First-principles data

compound & symmetry & case & method & remark & result & measured \\
\hline
Al$_{5}$C$_{3}$N & P6$_{3}$/mmc & - & r²SCAN & - & D$_{calc}$ 3.08 g cm⁻³; decomposition energy ΔE$_{d}$ (compound minus competing phases) 47 meV atom⁻¹; cohesive energy per atom 5.55 eV atom⁻¹ & Al5C3N (P63mc): density 3.039 g/cm³ (X-ray density, X-ray diffraction) \\
La$_{5}$AsS$_{4}$ & I4/mmm & - & isotropic Eliashberg theory in r2SCAN & - & r2SCAN superconducting transition temperature from isotropic Eliashberg theory including any spin-orbit correction 0.0 K & - \\
NiCoTaHfSi$_{2}$ & R3m & temperature: 300 & r²SCAN & - & c-axis κ$_{lat}$ at 300 K from first-principles Boltzmann transport (r²SCAN) 22.79 W m⁻¹ K⁻¹ & - \\
ScHgCsSe$_{3}$ & P3m1 & gap: HSE06, wavelength: 2000, thickness: 500 & r2SCAN with independent particles and HSE06's gap, at 2000 nm & - & index of refraction at λ = 2000 nm (if hν is below the direct bandgap) 2.60; birefringence Δn at 2000 nm for a photon energy below the direct gap 0.001 & - \\
scheelite-type PbWO4 & I41/a & (213) surface & r²SCAN & - & γ$_{surf}$ 0.3 J m⁻² & - \\
Tm$_{9}$Ca$_{4}$H$_{4}$O$_{8}$F$_{15}$ & P2$_{1}$/m & - & r²SCAN & - & modulus of rigidity 54 GPa; Young's modulus (Y) 139 GPa & - \\
Ni$_{2}$LaP$_{2}$ & I4/mmm & (103) surface, spin polarization neglected & r²SCAN & - & E$_{vac}$ − E$_{F}$ 3.4 eV & - \\
U$_{2}$Ra$_{2}$O$_{7}$ & Imma & temperature: 600 & r2SCAN+U & without scattering by spins & r2SCAN+U Boltzmann-transport lattice thermal conductivity κ$_{l}$ along the highest-κ direction at 600 K 1.20 W m⁻¹ K⁻¹; directionally averaged isotopically pure lattice thermal conductivity κ$_{lat}$ at 600 K from the Boltzmann transport equation with r²SCAN+U 1.17 W m⁻¹ K⁻¹; lattice thermal conductivity along the a axis at 600 K from the Boltzmann transport equation with r2SCAN+U 1.12 W m⁻¹ K⁻¹; lattice thermal conductivity along the b axis at 600 K (BTE, r2SCAN+U) 1.20 W m⁻¹ K⁻¹; c-axis lattice thermal conductivity at 600 K from the Boltzmann transport equation with r2SCAN+U 1.20 W m⁻¹ K⁻¹ & - \\
NF$_{7}$C & R3m & - & the Bethe-Salpeter equation for an X-ray absorption spectrum (on r2SCAN's bands) & - & N K-edge XANES first-peak cross section (BSE) 25.63 Mb & - \\
Ag$_{3}$TlS$_{2}$ & P-3m1 & - & HSE06 & - & computed band-gap energy 1.8 eV & - \\
Bi2Nb3O6 & P-62m & - & r2SCAN, intrinsic part, bands filled at 300 K & - & r2SCAN SHC 247 ħ/e S/cm; r²SCAN intrinsic SHC for a spin current polarized along its flow direction 275 ħ/e S/cm & - \\
Co$_{2}$BeO$_{4}$ & Fd-3m & temperature: 300 & HSE06 & - & HSE06 κ$_{ph}$(300 K) along the crystallographic c axis from the Peierls–Boltzmann equation 75.96 W m⁻¹ K⁻¹ & - \\